Relaxed structures from a DFT study of these cases:
- C on Ga's site with added H near the interface of Al2O3 on GaN(0001)
- C on Ga's site near the interface of Al2O3 on GaN(0001)

They can include metastable forms and reference structures, such as a clean host or a free molecule. Learned potentials proposed many of the starting structures, and made any amorphous part.

A periodic cell (Al52CGa74H4N75O79, charge -3), relaxed in r2SCAN:
285
Lattice="11.4785 0 0 -0.4415 11.47 0 -0.3313 -0.3754 23.6772" pbc="T T T"
N 7.867 5.494 0.016
N 0.796 10.092 0.011
N 8.746 2.457 0.09
N 2.531 4.002 0.074
N 10.958 4.788 0.099
N 4.757 6.261 0.138
N 6.968 8.553 0.129
N 6.546 0.178 0.207
N 0.341 1.694 0.161
N 1.694 7.063 0.224
N 3.917 9.371 0.169
N 10.051 7.834 0.271
N 9.153 10.888 0.262
Ga 5.165 1.485 0.667
Ga 2.162 2.19 0.697
Ga 7.362 3.737 0.668
Ga 4.318 4.471 0.743
Ga 2.551 10.63 0.727
Ga 8.305 0.737 0.84
Ga 10.48 3.012 0.755
Ga 1.227 5.245 0.785
Ga 9.582 6.004 0.787
Ga 6.561 6.75 0.758
Ga 3.494 7.575 0.793
Ga 0.351 8.361 0.811
Ga 5.68 9.835 0.811
Ga 10.967 11.347 0.773
Ga 8.689 9.084 0.871
N 5.197 1.456 2.649
N 2.119 2.212 2.659
N 10.507 2.984 2.703
N 7.403 3.738 2.66
N 4.317 4.5 2.697
N 1.233 5.27 2.719
N 9.618 6.023 2.73
N 6.542 6.796 2.711
N 3.457 7.575 2.724
N 0.367 8.345 2.743
N 5.665 9.871 2.742
N 2.558 10.641 2.682
N 10.957 11.395 2.71
N 8.296 0.705 2.762
N 8.73 9.103 2.787
Ga 3.444 0.955 3.336
Ga 5.649 3.228 3.335
Ga 4.776 6.281 3.348
Ga 6.519 0.2 3.366
Ga 0.36 1.714 3.355
Ga 8.736 2.496 3.372
Ga 2.557 3.987 3.354
Ga 10.948 4.759 3.378
Ga 7.849 5.507 3.356
Ga 1.694 7.05 3.356
Ga 10.066 7.811 3.363
Ga 6.965 8.577 3.395
Ga 3.884 9.372 3.351
Ga 0.809 10.141 3.363
Ga 9.188 10.898 3.385
N 6.535 0.2 5.314
N 3.442 0.969 5.293
N 0.358 1.719 5.314
N 8.752 2.481 5.328
N 5.654 3.242 5.295
N 2.55 4.003 5.311
N 10.949 4.765 5.33
N 7.86 5.527 5.306
N 4.776 6.3 5.296
N 1.7 7.048 5.291
N 10.078 7.819 5.306
N 6.98 8.597 5.333
N 3.889 9.378 5.298
N 0.809 10.155 5.296
N 9.197 10.896 5.33
Ga 4.321 4.517 5.936
Ga 3.459 7.589 5.926
Ga 0.386 8.352 5.868
Ga 2.574 10.659 5.946
Ga -0.079 -0.059 5.978
Ga 8.306 0.692 5.978
Ga 5.202 1.466 5.959
Ga 2.114 2.227 5.983
Ga 10.517 2.984 5.994
Ga 7.418 3.748 5.963
Ga 1.231 5.281 5.973
Ga 9.619 6.039 5.961
Ga 6.541 6.805 5.952
Ga 8.76 9.105 5.953
Ga 5.655 9.887 5.957
N 0.437 8.376 7.773
N -0.066 -0.07 7.941
N 8.318 0.67 7.933
N 5.189 1.473 7.909
N 7.42 3.748 7.91
N 4.306 4.539 7.883
N 9.607 6.063 7.921
N 6.542 6.824 7.89
N 3.462 7.616 7.876
N 8.794 9.089 7.901
N 5.665 9.905 7.9
N 2.583 10.676 7.898
N 2.099 2.244 7.951
N 10.521 2.984 7.957
N 1.206 5.309 7.95
Ga 10.183 7.837 8.444
Ga 5.632 3.261 8.521
Ga 4.77 6.329 8.502
Ga 1.701 7.112 8.481
Ga 7.005 8.621 8.517
Ga 3.901 9.401 8.538
Ga 0.836 10.122 8.505
Ga 6.53 0.223 8.575
Ga 3.429 0.976 8.595
Ga 0.35 1.695 8.645
Ga 8.743 2.459 8.563
Ga 2.549 4.036 8.57
Ga 10.891 4.79 8.614
Ga 7.839 5.543 8.582
Ga 9.214 10.857 8.609
N 10.805 8.106 10.242
N 5.57 3.264 10.449
N 4.703 6.378 10.428
N 7.006 8.659 10.427
N 6.5 0.273 10.53
N 8.735 2.428 10.504
N 2.505 4.12 10.535
N 7.707 5.479 10.517
N 1.569 7.376 10.537
N 3.908 9.438 10.485
N 0.906 9.845 10.527
N 9.234 10.761 10.546
N 3.353 0.962 10.56
N 0.332 1.61 10.645
N 10.797 4.817 10.574
C 0.535 8.434 10.572
Ga 1.086 5.426 11.025
Ga 10.462 2.971 11.15
Ga 7.359 3.688 11.063
Ga 4.329 4.604 11.081
Ga 6.489 6.888 11.064
Ga 3.452 7.689 11.112
Ga 8.951 8.819 11.101
Ga 5.705 9.927 11.061
Ga 8.333 0.605 11.186
Ga 5.123 1.532 11.193
Ga 2.077 2.297 11.213
Ga 2.574 10.623 11.227
Ga 9.376 6.215 11.341
Ga -0.503 11.176 11.271
H 8.36 0.576 12.72
O 6.589 7.412 12.834
O 7.291 3.353 12.902
O 4.75 4.797 12.928
O 1.055 5.132 12.853
O 3.853 7.513 12.91
O 5.374 9.971 12.884
O 4.77 1.974 12.966
O 9.117 8.996 12.98
O 1.815 2.557 13.067
O 10.369 3.041 13.098
O -0.17 10.743 13.071
O 2.599 10.895 13.112
O 8.884 6.026 13.275
O 0.2 7.901 13.627
Al 8.177 7.668 13.673
Al 5.59 3.336 13.754
Al 0.463 3.667 13.809
Al 5.317 8.349 13.809
Al 8.719 2.926 13.897
Al 3.991 6.066 13.942
Al 4.206 10.838 13.917
Al 10.634 9.265 14.01
Al 0.797 6.4 14.055
Al 1.603 -0.203 14.312
Al 2.809 2.504 14.55
O 8.621 1.338 14.752
O 2.421 6.15 14.828
O -0.346 5.188 14.865
O 6.956 8.599 14.885
O 5.482 0.453 15.011
O 4.101 3.664 15.028
Al 9.242 5.708 15.008
O 4.246 9.389 14.97
O 0.349 0.92 15.062
O 5.084 6.847 15.059
O 9.452 7.556 15.207
O 9.49 10.238 15.231
Al 10.119 0.507 15.341
O 2.972 0.868 15.262
O 6.586 2.96 15.265
O 8.927 3.968 15.268
O 1.33 3.227 15.41
O 0.816 9.893 15.368
Al 6.986 1.154 15.575
O 7.455 5.872 15.839
Al 7.997 9.604 15.937
Al 6.482 7.311 16.153
Al 7.414 4.153 16.376
Al 4.449 0.842 16.492
O 7.251 11.07 16.517
Al 0.603 1.951 16.609
Al -0.195 4.976 16.639
Al 2.387 6.452 16.562
Al 4.024 9.127 16.651
Al 4.342 3.96 16.762
O 10.32 1.341 16.87
O 2.529 8.191 16.872
Al 0.988 9.199 16.921
O 9.718 5.781 17.024
O 0.75 6.334 17.02
Al 9.573 7.578 17.052
O 6.121 1.392 17.206
O 7.938 8.308 17.166
O 3.811 2.37 17.314
O 5.28 8.029 17.356
O 10.793 8.838 17.439
O 3.93 10.734 17.437
O -0.115 3.47 17.536
O 5.901 4.45 17.46
O 3.257 5.217 17.469
O 8.488 3.759 17.838
Al 7.152 0.328 18.047
Al 9.589 2.421 18.026
O 1.475 1.362 18.09
O 1.571 9.868 18.52
O 8.486 1.151 18.749
Al 9.053 5.313 18.717
Al 3.323 2.325 19.005
O 9.692 7.215 19.034
Al 5.056 7.659 19.072
Al 10.264 9.261 19.118
Al 1.514 -0.014 19.214
O 5.895 10.752 19.211
O 2.115 3.658 19.333
Al 5.886 4.624 19.268
O 8.678 10.098 19.342
Al 4.071 10.641 19.333
O -0.637 10.982 19.311
Al 0.295 3.426 19.403
Al 2.918 5.303 19.384
O 3.74 8.799 19.425
O 10.556 2.148 19.534
O 10.702 4.927 19.482
O 4.64 6.002 19.471
O 1.686 6.632 19.497
O 3.388 0.603 19.589
Al 9.846 0.458 19.669
O 4.796 3.255 19.711
O 7.537 5.206 19.725
Al 1.941 8.436 19.66
Al -0.187 6.645 19.805
Al 7.108 9.651 19.829
O 6.497 8.06 19.925
O 0.12 8.484 20.079
O 1.571 -0.27 21.132
O 6.732 2.075 21.329
O 0.536 3.595 21.313
O 3.04 5.108 21.3
O 3.977 10.623 21.3
O 9.303 0.607 21.398
O 3.386 2.272 21.54
O 5.812 4.761 21.509
O 2.042 8.663 21.47
Al 5.24 2.921 21.578
O 8.964 3.845 21.566
O 10.795 6.312 21.551
O 7.229 9.747 21.602
Al 3.16 0.45 21.673
Al 7.611 5.127 21.66
O 8.027 6.918 21.716
O 4.826 7.641 21.728
O 10.017 9.257 21.714
Al 0.47 9.594 21.754
Al 8.35 2.121 21.883
Al 2.228 3.625 21.879
Al 10.609 4.513 21.897
Al 6.631 8.06 21.879
Al 4.477 5.889 21.955
Al 3.671 9.009 21.999
Al 9.636 7.52 22.126
Al 8.748 10.463 22.128
H -0.006 1.305 22.816
H 6.249 -0.221 22.863
H 1.355 6.712 22.88
N 3.1 0.51 23.632
N 5.262 2.866 23.625

A periodic cell (Al52CGa74H4N75O79, charge -2, net moment 1 μB), relaxed in r2SCAN:
285
Lattice="11.4785 0 0 -0.4415 11.47 0 -0.3313 -0.3754 23.6772" pbc="T T T"
N 7.864 5.497 0.02
N 0.794 10.092 0.016
N 8.742 2.457 0.091
N 2.528 4.004 0.076
N 10.956 4.788 0.107
N 4.754 6.264 0.144
N 6.965 8.555 0.132
N 6.542 0.177 0.212
N 0.339 1.692 0.168
N 1.69 7.064 0.229
N 3.911 9.37 0.174
N 10.048 7.834 0.272
N 9.153 10.888 0.267
Ga 5.162 1.486 0.668
Ga 2.161 2.192 0.698
Ga 7.358 3.738 0.667
Ga 4.316 4.472 0.745
Ga 2.548 10.63 0.732
Ga 8.301 0.736 0.841
Ga 10.477 3.011 0.756
Ga 1.226 5.246 0.789
Ga 9.579 6.005 0.79
Ga 6.558 6.751 0.761
Ga 3.49 7.575 0.801
Ga 0.347 8.361 0.815
Ga 5.675 9.833 0.816
Ga 10.966 11.344 0.779
Ga 8.686 9.084 0.873
N 5.192 1.455 2.652
N 2.118 2.211 2.661
N 10.505 2.982 2.704
N 7.399 3.739 2.661
N 4.315 4.5 2.7
N 1.232 5.272 2.725
N 9.614 6.022 2.734
N 6.537 6.797 2.717
N 3.449 7.574 2.734
N 0.36 8.342 2.747
N 5.657 9.868 2.748
N 2.55 10.636 2.69
N 10.956 11.39 2.718
N 8.291 0.704 2.765
N 8.725 9.102 2.79
Ga 3.44 0.95 3.338
Ga 5.646 3.227 3.334
Ga 6.512 0.198 3.367
Ga 0.359 1.712 3.351
Ga 8.731 2.497 3.367
Ga 2.556 3.986 3.353
Ga 10.946 4.759 3.376
Ga 7.844 5.508 3.357
Ga 4.771 6.283 3.353
Ga 1.685 7.052 3.368
Ga 10.06 7.811 3.367
Ga 6.96 8.578 3.4
Ga 3.878 9.369 3.361
Ga 0.803 10.131 3.376
Ga 9.184 10.897 3.386
N 6.525 0.197 5.317
N 3.435 0.957 5.297
N 0.357 1.714 5.308
N 8.746 2.486 5.323
N 5.652 3.241 5.296
N 2.551 4 5.309
N 10.949 4.763 5.328
N 7.856 5.532 5.309
N 4.769 6.304 5.305
N 1.682 7.053 5.309
N 10.064 7.82 5.311
N 6.974 8.601 5.342
N 3.88 9.373 5.312
N 0.798 10.134 5.315
N 9.191 10.898 5.333
Ga 4.321 4.517 5.934
Ga 3.443 7.584 5.939
Ga 0.356 8.338 5.911
Ga -0.08 -0.062 5.973
Ga 8.296 0.699 5.963
Ga 5.194 1.466 5.958
Ga 2.114 2.223 5.976
Ga 10.516 2.979 5.979
Ga 7.415 3.755 5.96
Ga 1.233 5.276 5.972
Ga 9.62 6.039 5.958
Ga 6.537 6.809 5.956
Ga 8.756 9.107 5.96
Ga 5.645 9.884 5.964
Ga 2.559 10.649 5.96
N 0.365 8.34 7.837
N -0.063 -0.071 7.933
N 8.301 0.691 7.92
N 5.181 1.476 7.911
N 2.107 2.236 7.942
N 10.526 2.971 7.944
N 7.424 3.77 7.915
N 4.315 4.541 7.882
N 1.219 5.293 7.947
N 9.624 6.052 7.917
N 6.545 6.836 7.904
N 3.432 7.603 7.894
N 8.787 9.111 7.916
N 5.649 9.899 7.919
N 2.549 10.655 7.917
Ga 8.744 2.476 8.549
Ga 5.64 3.266 8.519
Ga 4.766 6.332 8.503
Ga 1.664 7.1 8.517
Ga 10.124 7.824 8.531
Ga 7.006 8.633 8.52
Ga 3.876 9.386 8.543
Ga 0.797 10.083 8.535
Ga 6.519 0.226 8.564
Ga 3.421 0.959 8.595
Ga 0.364 1.689 8.632
Ga 2.566 4.022 8.562
Ga 10.916 4.767 8.581
Ga 7.861 5.563 8.569
Ga 9.208 10.903 8.568
N 5.635 3.3 10.45
N 4.734 6.39 10.433
N 6.495 0.27 10.517
N 8.746 2.477 10.491
N 2.562 4.087 10.533
N 7.875 5.611 10.537
N 1.451 7.308 10.542
N 10.462 7.89 10.515
N 7.082 8.679 10.457
N 3.875 9.406 10.492
N 0.744 9.733 10.516
N 9.244 10.907 10.517
N 3.36 0.928 10.56
N 0.368 1.605 10.636
N 10.881 4.756 10.558
C 0.378 8.323 10.784
Ga 1.167 5.364 11.038
Ga 10.493 2.926 11.147
Ga 7.416 3.774 11.063
Ga 4.366 4.608 11.084
Ga 6.516 6.905 11.078
Ga 3.403 7.657 11.121
Ga 8.904 9.118 11.082
Ga 5.68 9.931 11.061
Ga 8.297 0.686 11.175
Ga 5.137 1.544 11.178
Ga 2.113 2.275 11.221
Ga 2.505 10.575 11.22
Ga 9.638 6.081 11.318
Ga -0.476 11.208 11.282
H 8.332 0.614 12.708
O 6.606 7.395 12.849
O 4.803 1.973 12.95
O 7.321 3.401 12.89
O 4.778 4.801 12.929
O 1.064 5.103 12.864
O 3.851 7.501 12.909
O 9.128 8.956 12.91
O 5.366 9.967 12.879
O 1.834 2.535 13.071
O 10.385 3.025 13.087
O 9.037 6.125 13.147
O -0.188 10.742 13.081
O 2.578 10.875 13.101
Al 5.61 3.339 13.745
Al 8.178 7.689 13.682
O 0.213 7.881 13.659
Al 0.48 3.639 13.815
Al 5.307 8.352 13.812
Al 8.729 2.907 13.882
Al 4.004 6.057 13.947
Al 4.192 10.847 13.913
Al 10.651 9.25 14.017
Al 0.828 6.382 14.064
Al 1.6 -0.208 14.313
Al 2.823 2.494 14.56
O 8.633 1.332 14.748
O 2.441 6.132 14.837
O -0.331 5.183 14.864
Al 9.291 5.72 14.94
O 6.956 8.622 14.871
O 5.495 0.45 15.004
O 4.12 3.656 15.019
O 4.238 9.395 14.965
O 0.354 0.918 15.068
O 5.087 6.861 15.055
O 2.989 0.847 15.247
O 6.616 2.958 15.244
O 8.944 3.994 15.211
O 9.45 7.565 15.168
O 9.471 10.228 15.196
Al 10.126 0.497 15.343
O 1.346 3.215 15.412
O 0.795 9.886 15.361
Al 6.994 1.155 15.575
O 7.471 5.889 15.729
Al 7.986 9.616 15.94
Al 6.491 7.314 16.137
Al 7.437 4.179 16.331
Al 4.461 0.838 16.489
O 7.262 11.082 16.529
Al 0.603 1.951 16.615
Al -0.201 4.984 16.645
Al 2.391 6.451 16.57
Al 4.027 9.128 16.648
Al 4.353 3.964 16.754
O 10.321 1.333 16.873
O 2.531 8.193 16.865
Al 0.986 9.194 16.916
O 9.708 5.791 16.998
O 0.747 6.344 17.011
Al 9.573 7.58 17.037
O 7.935 8.293 17.141
O 6.124 1.401 17.199
O 3.813 2.371 17.298
O 5.288 8.032 17.348
O 5.92 4.482 17.425
O 10.782 8.846 17.425
O 3.935 10.735 17.437
O -0.115 3.47 17.526
O 3.261 5.211 17.469
O 8.496 3.769 17.799
Al 9.589 2.426 18.022
Al 7.149 0.343 18.055
O 1.486 1.366 18.093
O 1.567 9.866 18.515
Al 9.054 5.32 18.706
O 8.483 1.167 18.756
Al 3.311 2.323 18.986
O 9.69 7.214 19.019
Al 5.059 7.664 19.065
Al 10.262 9.265 19.11
Al 1.515 -0.015 19.215
Al 5.889 4.629 19.243
O 5.893 10.765 19.217
O 2.112 3.659 19.333
O 8.674 10.101 19.334
Al 4.071 10.643 19.336
O -0.638 10.986 19.309
Al 0.294 3.433 19.403
Al 2.925 5.301 19.386
O 3.74 8.801 19.422
O 10.558 2.154 19.53
O 10.704 4.933 19.461
O 4.647 6.005 19.463
O 1.687 6.631 19.492
O 3.388 0.605 19.59
Al 9.847 0.465 19.669
O 4.794 3.264 19.691
O 7.539 5.199 19.715
Al 1.94 8.435 19.658
Al -0.189 6.646 19.799
Al 7.105 9.663 19.837
O 6.495 8.071 19.926
O 0.116 8.483 20.072
O 1.569 -0.269 21.134
O 6.729 2.079 21.329
O 0.534 3.604 21.314
O 3.043 5.111 21.301
O 3.973 10.622 21.305
O 9.305 0.609 21.399
O 3.391 2.276 21.543
O 5.81 4.763 21.513
O 10.787 6.31 21.546
O 2.037 8.662 21.469
Al 5.237 2.928 21.569
O 8.963 3.847 21.569
O 7.231 9.75 21.609
Al 3.161 0.453 21.673
Al 7.608 5.127 21.656
O 8.023 6.918 21.714
O 4.825 7.643 21.732
O 10.018 9.258 21.717
Al 0.468 9.596 21.755
Al 8.346 2.122 21.883
Al 2.229 3.628 21.878
Al 10.607 4.513 21.907
Al 6.629 8.063 21.879
Al 4.478 5.892 21.96
Al 3.666 9.008 22.002
Al 9.633 7.52 22.125
Al 8.751 10.466 22.132
H -0.009 1.299 22.823
H 6.245 -0.225 22.868
H 1.355 6.714 22.886
N 3.096 0.51 23.636
N 5.26 2.866 23.63

A periodic cell (Al52CGa74H4N75O79, charge +1), relaxed in r2SCAN:
285
Lattice="11.4785 0 0 -0.4415 11.47 0 -0.3313 -0.3754 23.6772" pbc="T T T"
N 7.863 5.5 0.041
N 0.794 10.095 0.038
N 8.742 2.463 0.11
N 2.529 4.008 0.085
N 10.954 4.791 0.121
N 6.965 8.557 0.149
N 6.542 0.18 0.228
N 0.338 1.695 0.187
N 4.753 6.266 0.161
N 1.687 7.067 0.248
N 3.909 9.371 0.185
N 10.047 7.836 0.293
N 9.153 10.892 0.287
Ga 5.162 1.489 0.669
Ga 2.161 2.197 0.696
Ga 7.357 3.742 0.669
Ga 4.316 4.474 0.746
Ga 2.548 10.632 0.734
Ga 8.301 0.74 0.844
Ga 10.476 3.016 0.76
Ga 1.225 5.247 0.789
Ga 9.578 6.008 0.796
Ga 6.557 6.754 0.764
Ga 3.489 7.577 0.802
Ga 0.345 8.363 0.824
Ga 5.674 9.835 0.814
Ga 10.966 11.346 0.786
Ga 8.685 9.087 0.879
N 5.193 1.456 2.664
N 2.118 2.213 2.669
N 10.506 2.986 2.718
N 7.402 3.742 2.677
N 4.315 4.5 2.712
N 1.233 5.27 2.734
N 6.539 6.798 2.729
N 3.451 7.573 2.742
N 2.55 10.636 2.704
N 10.958 11.392 2.736
N 8.29 0.709 2.776
N 9.618 6.026 2.752
N 0.362 8.343 2.767
N 8.728 9.104 2.807
N 5.658 9.869 2.756
Ga 3.44 0.953 3.328
Ga 0.36 1.717 3.345
Ga 5.647 3.229 3.329
Ga 2.557 3.987 3.348
Ga 4.773 6.282 3.346
Ga 3.88 9.367 3.349
Ga 6.512 0.199 3.36
Ga 8.732 2.501 3.364
Ga 10.949 4.761 3.374
Ga 7.846 5.511 3.353
Ga 1.69 7.048 3.363
Ga 10.062 7.813 3.369
Ga 6.959 8.579 3.392
Ga 0.804 10.132 3.376
Ga 9.181 10.901 3.376
N 6.523 0.199 5.318
N 3.434 0.96 5.296
N 0.356 1.721 5.313
N 8.749 2.491 5.331
N 5.653 3.243 5.298
N 2.552 3.996 5.311
N 10.95 4.767 5.337
N 7.861 5.534 5.316
N 4.778 6.301 5.303
N 1.691 7.043 5.309
N 10.069 7.825 5.334
N 6.973 8.603 5.345
N 3.881 9.371 5.307
N 0.797 10.135 5.334
N 9.186 10.906 5.334
Ga 11.388 -0.051 5.946
Ga 5.193 1.469 5.942
Ga 7.413 3.758 5.95
Ga 4.321 4.518 5.923
Ga 9.622 6.035 5.944
Ga 6.54 6.808 5.946
Ga 3.453 7.577 5.929
Ga 0.38 8.323 5.898
Ga 8.747 9.12 5.936
Ga 5.643 9.885 5.949
Ga 2.574 10.652 5.929
Ga 8.29 0.706 5.95
Ga 2.115 2.223 5.968
Ga 10.516 2.986 5.975
Ga 1.239 5.27 5.972
N -0.077 -0.061 7.931
N 8.296 0.698 7.913
N 5.176 1.471 7.898
N 2.105 2.22 7.938
N 7.426 3.775 7.91
N 4.316 4.534 7.871
N 1.225 5.269 7.934
N 9.633 6.063 7.935
N 6.566 6.833 7.899
N 3.459 7.59 7.868
N 0.401 8.323 7.85
N 8.778 9.131 7.914
N 5.646 9.897 7.907
N 2.564 10.651 7.906
N 10.527 2.982 7.951
Ga 10.117 7.848 8.391
Ga 0.808 10.108 8.372
Ga 6.51 0.222 8.543
Ga 8.741 2.483 8.536
Ga 5.637 3.262 8.495
Ga 4.784 6.319 8.496
Ga 6.99 8.631 8.503
Ga 3.878 9.358 8.525
Ga 3.425 0.957 8.585
Ga 0.364 1.704 8.619
Ga 2.575 4.006 8.562
Ga 10.936 4.78 8.58
Ga 7.865 5.56 8.565
Ga 1.725 7.05 8.586
Ga 9.192 10.923 8.567
N 5.625 3.269 10.421
N 4.827 6.34 10.416
N 7.025 8.684 10.444
N 6.471 0.261 10.492
N 3.35 0.896 10.548
N 8.74 2.491 10.477
N 2.594 3.987 10.525
N 7.872 5.579 10.541
N 1.752 7.032 10.479
N 10.419 8.142 10.47
N 3.849 9.37 10.471
N 0.679 9.871 10.522
N 9.204 10.962 10.529
N 0.356 1.653 10.631
N 10.899 4.774 10.568
C -0.05 8.843 10.596
Ga 1.256 5.324 11.046
Ga 7.371 3.735 11.051
Ga 4.373 4.585 11.075
Ga 6.528 6.886 11.1
Ga 3.447 7.566 11.094
Ga 5.627 9.932 11.057
Ga 8.231 0.738 11.178
Ga 5.13 1.532 11.162
Ga 2.135 2.249 11.248
Ga 10.479 2.944 11.154
Ga 8.698 9.255 11.168
Ga 2.606 10.585 11.255
Ga 11.311 -0.06 11.386
Ga 9.54 5.785 11.453
H 8.293 0.615 12.705
O 6.642 7.399 12.848
O 4.807 1.941 12.923
O 7.314 3.393 12.87
O 4.768 4.777 12.917
O 1.071 5.049 12.86
O 3.914 7.497 12.882
O 9.119 8.927 12.896
O 5.351 9.984 12.869
O 1.816 2.47 13.08
O 10.363 3.031 13.071
O -0.202 10.762 13.056
O 2.567 10.845 13.092
O 9.039 6.086 13.183
O 0.19 7.849 13.515
Al 8.184 7.677 13.727
Al 5.591 3.311 13.751
Al 0.473 3.627 13.833
Al 5.318 8.359 13.819
Al 8.696 2.903 13.909
Al 4.024 6.064 13.932
Al 4.186 10.862 13.94
Al 0.834 6.377 14.019
Al 10.672 9.204 14.066
Al 1.147 11.24 14.333
Al 2.806 2.453 14.58
O 8.639 1.311 14.729
O 2.451 6.146 14.798
O -0.311 5.175 14.861
O 6.963 8.625 14.871
O 5.508 0.464 15.008
O 4.125 3.602 15.008
Al 9.317 5.71 15.008
O 4.253 9.402 14.968
O 0.36 0.875 15.111
O 5.103 6.856 15.05
O 3.005 0.785 15.222
O 6.65 2.954 15.215
O 8.958 3.986 15.223
O 9.494 7.578 15.151
O 9.459 10.223 15.181
O 0.735 9.796 15.298
Al 10.118 0.488 15.373
O 1.344 3.184 15.409
Al 7.012 1.15 15.587
O 7.494 5.9 15.713
Al 7.983 9.622 15.954
Al 6.496 7.312 16.15
Al 7.435 4.183 16.33
Al 4.483 0.837 16.506
Al 2.41 6.474 16.537
O 7.276 11.093 16.548
Al 0.591 1.958 16.645
Al 4.336 3.96 16.746
Al -0.163 5.01 16.655
Al 4.046 9.142 16.659
O 2.548 8.214 16.838
O 10.305 1.372 16.875
O 0.75 6.416 16.949
Al 0.977 9.163 16.902
O 9.727 5.797 16.979
Al 9.585 7.587 17.06
O 7.94 8.281 17.13
O 6.14 1.419 17.201
O 3.804 2.362 17.286
O 5.911 4.487 17.398
O 3.241 5.211 17.444
O 5.295 8.034 17.353
O 10.767 8.875 17.425
O 3.952 10.743 17.449
O -0.08 3.499 17.536
O 8.492 3.792 17.801
Al 9.57 2.442 18.044
Al 7.15 0.358 18.077
O 1.494 1.372 18.103
O 1.554 9.861 18.497
Al 9.052 5.332 18.714
O 8.481 1.181 18.78
Al 3.301 2.32 18.98
O 9.688 7.205 19.006
Al 5.059 7.669 19.074
Al 10.27 9.299 19.112
Al 1.522 -0.017 19.218
Al 5.884 4.629 19.224
O 5.897 10.777 19.235
O 2.118 3.665 19.349
O -0.636 11.009 19.317
Al 0.297 3.447 19.414
Al 2.918 5.311 19.385
O 4.642 6.004 19.45
O 3.735 8.807 19.431
O 8.678 10.111 19.355
Al 4.08 10.648 19.355
O 10.558 2.173 19.536
O 10.701 4.942 19.471
O 1.672 6.637 19.478
O 3.387 0.604 19.602
Al 9.85 0.483 19.69
O 4.797 3.262 19.683
O 7.528 5.203 19.717
Al 1.933 8.44 19.659
Al -0.197 6.656 19.815
O 6.492 8.082 19.939
Al 7.106 9.674 19.857
O 0.104 8.494 20.079
O 1.572 -0.272 21.146
O 0.533 3.611 21.327
O 3.037 5.126 21.309
O 3.974 10.623 21.323
O 9.314 0.62 21.423
O 6.724 2.075 21.352
O 5.804 4.763 21.534
O 2.029 8.655 21.478
O 3.399 2.282 21.561
Al 5.235 2.932 21.562
O 8.957 3.854 21.584
O 10.783 6.318 21.561
O 7.233 9.754 21.631
Al 3.162 0.457 21.676
Al 7.601 5.129 21.652
O 8.02 6.919 21.731
O 4.824 7.643 21.747
O 10.023 9.263 21.748
Al 0.466 9.597 21.765
Al 8.344 2.128 21.894
Al 2.231 3.636 21.876
Al 10.603 4.519 21.912
Al 6.627 8.066 21.884
Al 4.475 5.893 21.97
Al 3.66 9.005 22.004
Al 9.628 7.525 22.141
Al 8.754 10.471 22.144
H -0.014 1.301 22.843
H 6.246 -0.221 22.883
H 1.349 6.72 22.904
N 3.095 0.515 23.654
N 5.262 2.869 23.654
